Simulation summary

At the rev-vdW-DF2 level, Ni(111) (FM state) with Hf on one Ni site 2.0 Å deep shows a vertical offset of Hf above the highest atoms of the clean substrate of -1.84 angstrom, an off-center displacement of Hf of 0.16 angstrom, a shortest Hf–Ni distance of 2.51 angstrom, a Bader charge on Hf of 1.40 e, a Δm of the slab of -4.1 μ_B and a maximum displacement of the host atoms of 0.23 angstrom.